{"compound": "ordered Hf0.25Zr0.75O2", "space_group": "Amm2", "system": "-3% biaxial strain in the (001) plane", "method": "vdW-DF-cx", "electron effective mass [electron masses]": 0.92}